Computed values

r2SCAN on HSE06 geometries predicts that N on O's site next to N on O's site in hexagonal La2O3 in P-3m1 (charge +3, spin 1/2, on the O site with 4 La at a mean 2.39 Å and the O site with 4 La at a mean 2.39 Å, about Ci symmetry) has a net spin on all the La atoms of 0.09 electrons, a net spin on all the N atoms of 0.80 electrons and a net spin on all the O atoms of 0.11 electrons.